Calculated properties

With TASK, we obtain for N on O's site near the interface of Al2O3 on GaN(0001) (1.8 Å into the amorphous Al2O3 from interface 2, the N face, (000-1), of GaN against Al2O3, at a site bonded to 3 Al) (remark: one site in one model; shallow levels aren't counted; the defect moves or rebonds away from this site) a stable charge with the Fermi level at the VBM of GaN of 0.00 e and a stable charge with the Fermi level at the CBM of GaN of -1 e.
Calculations on the gas-phase oxidative-addition pathway from RuH2(PF3)3 + HI to RuH3I(PF3)3 with r²SCAN-D4 on a saddle from the learned potential OrbMol-v2 (remark: not checked against measurements; DFT didn't confirm this saddle) yield a transition-state electronic energy relative to the separated reactants (singlet path, step 2 of 2) of -90.1 kJ/mol.
Calculations on the etch step (*Ge)(*Si)(*SiH)GeF + HF(g) → (*Ge)(*SiH)GeF2 + *SiH (HF breaking the Ge-Si back bond) on Si0.5Ge0.5(100)-(2×1), with one H on each dimer atom (at the Ge that starts bonded to F at 1.77, Si at 2.40, Si at 2.46 and Ge at 2.44 Å, whose 2.40 Å bond breaks, 1.22 nm² cell) with r²SCAN+rVV10 (remark: one random arrangement of the alloy) yield a change in the cell's outward dipole (at the transition state, from the surface before the step) of -0.07 e Å, a Hirshfeld charge of the reacting Si atom (at the transition state) of -0.04 e, a Hirshfeld charge of the reacting Ge atom (at the transition state) of 0.28 e, a Hirshfeld charge of the reacting F atom (at the transition state) of -0.14 e, a Hirshfeld charge of the reacting H atom (at the transition state) of 0.05 e and a change in the cell's outward dipole (with the products adsorbed, from the surface before the step) of -0.16 e Å.
Calculations on gaseous RhH(C2H4)(acac)F (acac: acetylacetonate) with ωB97X-D3(BJ) (remark: a species has a lower, rearranged form) yield a dipole moment of 5.23 D.
Calculations on Y at the Σ3 (111)[1-10] symmetric tilt grain boundary in bcc Mo (one solute atom per 0.69 nm²) with r2SCAN (remark: only its sign was checked against measurements) yield a Rice-Wang change in the work of separation per solute atom (negative if embrittling) (solute left where the cleavage finds it) of -0.24 eV and a change in the work of separation per area (solute left where the cleavage finds it) of -0.06 J/m².
With HSE06+D3(BJ), we obtain for an O dangling bond (backed by three Hf) near the interface of amorphous HfO2 on monolayer WS2 (1.8 Å into the amorphous HfO2 from interface 1, total charge 0, reaction: O-H + H′2 → O-H′ + HH′) (remark: one path at one site in one model; an end point may not be fully relaxed; not checked against measurements) an energy of the final state relative to the neutral passivated site alone and H2 in the gas of -0.07 eV.
With RPBE, we obtain for Ru [Fm-3m] (sheared along [11-2] on (111), cell otherwise free to relax) (remark: the same calculation in r2SCAN missed its lab check; in r2SCAN an instability sets in before the peak) an ideal shear strength (first peak of the true stress) of 21.4 GPa.
With HSE06-D3(BJ)//r²SCAN+rVV10, we obtain for the reaction Hf(NMe2)* + F* + Ga(NMe2)3(g) → Hf(NMe2)2* + GaF(NMe2)2(g) at a top Hf atom (originally bonded to 6 F; already out on the surface, 6.3 Å from its lattice site) on fluorinated monoclinic HfO2(-111) surface at a F coverage of 18.3 nm⁻² (on a reconstructed surface, cell area 1.31 nm²) (remark: not checked against measurements; includes a rearrangement of the surface; the surface has many rebuilt forms, and lower ones may exist; the surface is metastable, as it has a lower form) a reaction energy of the ligand's uptake of 0.25 eV.
Calculations on an O vacancy near the interface of amorphous HfO2 on monolayer MoS2 (2.1 Å into the amorphous HfO2 from interface 1, total charge +2, reaction: H in the O vacancy + H on a nearby anion → the vacancy + H2) with HSE06+D3(BJ) + transition-state theory with a kT/h prefactor (remark: one path at one site in one model; not checked against measurements) yield a log10 of the zero-point-corrected forward rate per second (at 125 °C) of 6.0, a log10 of the zero-point-corrected forward rate per second (at 400 °C) of 9.1, a log10 of the zero-point-corrected reverse rate per second (at 125 °C) of 10.3 and a log10 of the zero-point-corrected reverse rate per second (at 400 °C) of 11.6.
With r2SCAN, we obtain for Pd segregated to the coincidence interface between Cu(111) and C-terminated 3C-SiC(-1-1-1) (substitution at the most compressed Cu site, coverage one solute per 0.72 nm², 13 and 9 surface cells matched, relative rotation 13.9°, SiC strained -1.4% and -1.4%) (remark: not checked against measurements; an idealized interface, with no sites tried inside the SiC) a segregation energy from a substitutional site in bulk Cu (negative if bound) of 0.18 eV.
Calculations on the Al(CH3CH(CH2)CH3)3F surface species on the (Al,Ru)-terminated RuAl(110) facet with rev-vdW-DF2 yield a shortest bond from adsorbate H to surface Ru of 1.93 Å, a shortest bond from adsorbate F to surface Al of 1.87 Å, a longest Al-C bond length within the adsorbate of 2.04 Å, a longest C-C bond length within the adsorbate of 1.54 Å, a longest C-H bond length within the adsorbate of 1.16 Å and a Al-F bond length within the adsorbate of 1.85 Å.
With PBEsol ΔSCF on r²SCAN+rVV10 geometries, we obtain for a surface Hf atom (bonded to 6 O, and to I of the adsorbate; 1.9 Å below the adsorbate-free surface's top heavy atom) beside intact adsorbed HI on hydroxylated (-111) surface of monoclinic HfO2 with 2.3 terminal and 2.3 bridging OH groups per nm² (at a coverage of 0.76/nm²) (remark: its lab check passed, but had no case like this; its calibration, in a metal, may not carry over; at best metastable, as a reacted form is lower; less sure for a transition metal in a compound) a core-level Hf 4f7/2 binding energy (from the vacuum level of the adsorbate-free surface, calibrated to one measured line) of 21.12 eV.
With r²SCAN+rVV10, we obtain for the band of the Si-N stretch of NH2 bonded to Si (mixed with the motion of the slab's own bonds; 6 modes per cell) at the reacting site after the step N-H* + MoF6 → N-MoF5* + HF on β-Si3N4(0001) surface terminated with 6.0 NH2 and 6.0 NH per nm² (cell area 1.5 nm²) (remark: such values missed their lab check in r2SCAN+rVV10; other bonds also changed, which the equation doesn't show; the product may have lower forms) a harmonic wavenumber (intensity-weighted mean) of 869 cm-1 and a harmonic wavenumber with D in place of H of 825 cm-1.
Calculations on the reaction O-SnMe3* + NH3 → O-SnMe2(NH2)* + CH4 (co-reactant's ligand exchange; following O-H* + SnMe4 → O-SnMe3* + CH4; the grafted Sn is bonded to one O of the surface) on α-cristobalite SiO2(101) with a single-silanol surface concentration of 4.9 × 10¹⁴ cm⁻² (1.63 nm² supercell) with transition-state theory on RPBE//r²SCAN+rVV10 (remark: r2SCAN+rVV10 missed its lab check on barriers; a higher saddle may lie on the way) yield a log10 of the rate constant of crossing the barrier in s⁻¹ (from the adsorbed state, 300 °C) of -4.3 and a log10 of the rate constant of crossing the barrier in s⁻¹ (from the adsorbed state, 400 °C) of -2.0.
Calculations on a shorted capacitor of monoclinic (P21/c) Hf0.5Zr0.5O2 (001) between Ir(110) electrodes (8 cation planes thick, ordered alloy, clamped to the polar phase's lattice, twofold axis a along the polar phase's long axis, fcc Ir strained to fit the film, abrupt single-domain model) with r²SCAN+rVV10 (remark: the same calculation in HSE06 missed its lab check) yield an electron barrier (mean of both interfaces) of 2.08 eV and a hole barrier (mean of both interfaces) of 2.29 eV.
With BEEF-vdW on rescaled rev-vdW-DF2 geometries, we obtain for interstitial hydrogen just below the aluminum-terminated (001) surface of θ-phase CuAl2 (most stable subsurface site at depths of 2.15 to 5 Å, 1.4 H per nm²) (remark: the same calculation in rev-vdW-DF2 missed its lab check on pure metals) an absorption energy (H taken from gaseous ½ H2, negative if exothermic) of 0.55 eV and an energy relative to H on the surface of 0.56 eV.
Calculations on the transition state of the gas-phase protolysis MoCp2Cl2 + HCOOH → Mo(HCOO)Cp2Cl + HCl (on the S = 0 spin surface) with ωB97X-D3(BJ) (remark: spin-contaminated) yield a magnitude of the imaginary frequency of 52 cm-1, a total Hirshfeld charge on the first reactant's atoms of 0.15 e and a magnitude of the net spin population on the first reactant's atoms of 0.00.
Calculations on a single Cu atom adsorbed at the B step edge (triangular microfacet) of Mg(0001) with transition-state theory on RPBE with r²SCAN+rVV10's prefactor (remark: the same calculation in r2SCAN+rVV10 missed its lab check on barriers; the adatom is metastable, as it's lower once it enters or rearranges the surface) yield a rate per path of hopping along the step's foot (25 °C) of 3.6e+08 s⁻¹, a rate per path of hopping along the step's foot (100 °C) of 2.1e+09 s⁻¹, a rate per path of hopping along the step's foot (250 °C) of 1.5e+10 s⁻¹ and a rate per path of hopping along the step's foot (400 °C) of 4.6e+10 s⁻¹.
Calculations on the removal of one surface atom as NH3(g) on AlN(0001), with OH on three in four of the top Al atoms and H2O on the rest, after adsorbing 4.0 HF per nm² (1.00 nm² cell) with RPBE//r²SCAN+rVV10 (remark: not checked against measurements; a rebuilt layer, which a real surface needn't reach; an upper bound; the polar slab has an unscreened field; the starting surface has a lower form) yield a removal energy (at the easiest site found, with any ligands taken from the surface) of 1.35 eV.
With rev-vdW-DF2, we obtain for dissociation of adsorbed AlI2 into AlI* and I* on Al-terminated Ni2Al3(10-11) a Al-I distance in the transition state (breaking bond) of 3.04 Å, a magnitude of the transition state's imaginary frequency (rigid slab) of 20 cm-1, a net Bader charge on the adsorbate in the transition state of -0.68 e and a zero-point correction to the forward barrier of 0.00 eV.
Calculations on a vacancy on the oxygen sublattice paired with phosphorus replacing silicon (V_O–P_Si) in zircon-type ZrSiO4 (charge 0, spin 1/2, about Cs symmetry, nucleus: Zr with 7 O at 2.15 to 2.29 Å, with the most spin) with DD-PBE0 on HSE06 geometries yield a net spin on the atom (in its Voronoi cell) of 0.486 electrons.
With HSE06 on r²SCAN geometries, we obtain for an In atom (bonded to 4 O; to 5 O without the defect; 3.96 Å from the defect) at an O vacancy (charge +2; the missing O was bonded to 1 In and 3 Zn; nearest metals Zn at 2.3 Å, In at 2.3 Å, Zn at 2.6 Å, Zn at 2.7 Å and Zn at 2.7 Å) in amorphous In-Zn-O with In:Zn = 1:3 (remark: such values missed their lab check, which had only other elements; a learned potential made the glass) a quadrupole coupling C_Q of ¹¹⁵In of -287 MHz.
Calculations on fluorine replacing oxygen paired with carbon replacing aluminum (F_O–C_Al) in corundum (Al2O3) (charge +1, spin 1/2, about C1 symmetry, nucleus: Al with 6 O at 1.76 to 2.17 Å, 3.14 Å from the atom with the most spin) with r²SCAN on HSE06 geometries yield a quadrupole coupling eQVzz/h of ²⁷Al of 7.19 MHz and a net spin on the atom (in its Voronoi cell) of 0.007 electrons.
With CCSD(T)//ωB97X-D3(BJ), we obtain for SiI(CH3)2(N(CH3)2) + HI → SiI2(CH3)(N(CH3)2) + CH4 (gas phase) a reaction enthalpy at 298 K of -78.0 kJ/mol.
Calculations on Co on B's site in HfB2 [P6/mmm] with r2SCAN yield a Bader charge of Co of -1.03 e, a magnetic moment of Co of 0 μB, a relaxation volume of 9.3 Å³ and a shortest Co-B distance of 1.92 Å.
Calculations on a supported Nb_4 cluster on bare WC(0001), W-terminated (most stable structure located, not reacted with the substrate) with PBEsol (remark: the same calculation in r2SCAN+rVV10 missed its lab check) yield a binding energy per atom against isolated adatoms (positive if bound) of 0.56 eV, an energy to detach one atom as an isolated adatom of 0.85 eV, an energy per atom relative to the bulk metal of 0.66 eV and an energy to split into adsorbed clusters of 2 and 2 atoms of 0.92 eV.
Calculations on the reaction AlH3(N(CH3)3)* → AlH3* + N(CH3)3* on Al-terminated γ-TiAl(110) precovered with 17.5 Al per nm² (1.37 nm² cell) with r²SCAN+rVV10//rev-vdW-DF2 (remark: the same calculation in rev-vdW-DF2 missed its lab check on clean surfaces' barriers; the slab's lower magnetic state isn't used) yield an activation barrier from the adsorbed reactant of 1.07 eV, an energy of the transition state relative to the gas-phase reactant of -0.50 eV and an energy of the transition state less that on the clean surface, both relative to the gas of 0.52 eV.
With LAK on r²SCAN geometries, we obtain for an In atom (bonded to 6 O; 3.62 Å from the defect) (the higher in coupling of 2 such) at an O vacancy (charge 0; the missing O was bonded to 2 In and 1 Ga; nearest metals In at 1.7 Å, In at 1.9 Å, Ga at 2.6 Å, Ga at 3.1 Å and Ga at 3.4 Å) in amorphous 3:2:1 indium-gallium-zinc oxide (remark: such values missed their lab check, which had only other elements; a learned potential made the glass) a quadrupole coupling C_Q of ¹¹⁵In of -207 MHz.
Calculations on a Ga atom (bonded to 6 O at 1.89 to 2.08 Å) in amorphous In-Ga-O with In:Ga = 1:2 (non-defective cell, melt-quench realization 8) with r2SCAN (remark: such values missed their lab check; a learned potential made the glass; the sign means little, as η is near 1) yield a quadrupole coupling C_Q of ⁷¹Ga of 9.9 MHz and a field-gradient asymmetry η of 0.97.
With r²SCAN ΔSCF on r²SCAN+rVV10 geometries, we obtain for a surface Ir atom (bonded to H and 9 Ir; level with the adsorbate-free surface's top heavy atom; one of 2 alike) beside the adsorbed product of the step NMe2* → MeN=CH2* + H* (earlier: NMe2 is adsorbed alone) on clean (111) surface of iridium (at a coverage of 0.98/nm²) (remark: its lab check passed, but had no case like this; the product may have lower forms) a core-level Ir 4f7/2 binding energy (from the Fermi level, calibrated to one measured line) of 60.26 eV, a core-level Ir 4f7/2 binding-energy shift (relative to the substrate's own line) of -0.54 eV, an initial-state part of the Ir 4f7/2 shift (relative to the substrate's own line) of -0.54 eV and a final-state (screening) part of the Ir 4f7/2 shift (relative to the substrate's own line) of 0.00 eV.
With r2SCAN, we obtain for a vacancy on the silicon sublattice paired with chlorine replacing carbon (V_Si–Cl_C) in 4H-SiC (hk configuration, Si(h) and C(k) sites, total magnetic moment 1 μ_B for q = +2 and 2 μ_B for q = +1) (remark: the spin is unsure; may be a broken-symmetry spin state; such barriers missed their lab check, and real ones can be far lower) a classical capture barrier from the configuration-coordinate curves (hole capture at charge +1) of 0.03 eV and a Marcus capture barrier (hole capture at charge +1) of 0.03 eV.
With HSE06 on r²SCAN geometries, we obtain for an O atom (bonded to 2 Ga and 1 Zn; to 2 Ga and 2 Zn without the defect; 2.68 Å from the defect) at interstitial H (charge +1; as a hydroxyl; nearest metals Zn at 2.3 Å, Zn at 2.4 Å, Zn at 2.4 Å, Zn at 2.6 Å and Ga at 3.6 Å) in amorphous Ga-Zn-O with Ga:Zn = 1:1 (remark: such values missed their lab check; a learned potential made the glass) a quadrupole coupling C_Q of ¹⁷O of 5.63 MHz.